First-principles data

| Formula | Symmetry | Theory | Result |
|---|---|---|---|
| Nb2VSi2 | P4/mbm | r²SCAN | unscreened plasma energy of free electrons 2.84 eV; lowest plasmon 20.20 eV; sunlight absorbed by an opaque piece 43 %; daylight through a 10 nm film 22 %; width of hyperbolic range 0.00 eV; mean interband ε2 from 800 to 2500 nm 45 |
| SrBiSb2 | P4/mmm | r2SCAN+rVV10 | unscreened plasma energy of free electrons 7.01 eV; least unscreened plasma energy over polarisations 6.63 eV; lowest plasmon 13.51 eV; plasmonic quality −ε1/ε2 at 633 nm 1.4; sunlight absorbed by an opaque piece 21 %; daylight through a 10 nm film 25 % |
| Sr3Mg7Ga4 | C2/m | r²SCAN | unscreened plasma energy of free electrons 3.33 eV; least unscreened plasma energy over polarisations 3.05 eV; lowest plasmon 11.32 eV; plasmonic quality −ε1/ε2 at 633 nm 0.40; sunlight absorbed by an opaque piece 36 %; daylight through a 10 nm film 26 % |
| Pt₅Rh₆Ta | #65 | r²SCAN | unscreened plasma energy of free electrons 5.13 eV; least unscreened plasma energy over polarisations 4.49 eV; plasmonic quality −ε1/ε2 at 633 nm 0.62; sunlight absorbed by an opaque piece 25 %; daylight through a 10 nm film 14 %; width of hyperbolic range 0.00 eV |
| Pt15Zn4Sb | P4/mmm | r²SCAN | unscreened plasma energy of free electrons 3.87 eV; least unscreened plasma energy over polarisations 2.61 eV; lowest plasmon 23.88 eV; plasmonic quality −ε1/ε2 at 633 nm 0.12; sunlight absorbed by an opaque piece 35 %; daylight through a 10 nm film 15 % |
| ordered Mg₃In₀.₇₅Ga₀.₂₅ | #123 | r²SCAN | unscreened plasma energy of free electrons 7.45 eV; least unscreened plasma energy over polarisations 7.33 eV; lowest plasmon 11.57 eV; plasmonic quality −ε1/ε2 at 633 nm 1.7; sunlight absorbed by an opaque piece 17 %; daylight through a 10 nm film 19 % |
| YbNi2Si2 | I4/mmm | r²SCAN | unscreened plasma energy of free electrons 4.03 eV; least unscreened plasma energy over polarisations 3.60 eV; plasmonic quality −ε1/ε2 at 633 nm 0.59; sunlight absorbed by an opaque piece 38 %; daylight through a 10 nm film 44 %; mean interband ε2 from 800 to 2500 nm 37 |
| Sc3IrGa2Al3 | P-62m | r²SCAN | unscreened plasma energy of free electrons 3.05 eV; least unscreened plasma energy over polarisations 2.94 eV; lowest plasmon 15.63 eV; sunlight absorbed by an opaque piece 47 %; daylight through a 10 nm film 21 %; width of hyperbolic range 0.00 eV |
| Ir₅MgLa₂B₂ | #127 | r²SCAN | unscreened plasma energy of free electrons 3.91 eV; least unscreened plasma energy over polarisations 3.09 eV; lowest plasmon 14.32 eV; sunlight absorbed by an opaque piece 46 %; daylight through a 10 nm film 24 %; width of hyperbolic range 0.00 eV |
| Ag₉PtPd₂ | #123 | r²SCAN | unscreened plasma energy of free electrons 6.95 eV; plasmonic quality −ε1/ε2 at 633 nm 0.82; sunlight absorbed by an opaque piece 31 %; daylight through a 10 nm film 38 %; width of hyperbolic range 0.00 eV; mean interband ε2 from 800 to 2500 nm 11 |
| Mg6ZnAl2 | P-62m | r²SCAN | unscreened plasma energy of free electrons 6.61 eV; least unscreened plasma energy over polarisations 5.97 eV; lowest plasmon 12.17 eV; plasmonic quality −ε1/ε2 at 633 nm 1.3; sunlight absorbed by an opaque piece 18 %; daylight through a 10 nm film 14 % |
| YSc2Mg5 | I4/mmm | r²SCAN | unscreened plasma energy of free electrons 3.30 eV; least unscreened plasma energy over polarisations 3.06 eV; lowest plasmon 11.82 eV; plasmonic quality −ε1/ε2 at 633 nm 0.17; sunlight absorbed by an opaque piece 40 %; daylight through a 10 nm film 25 % |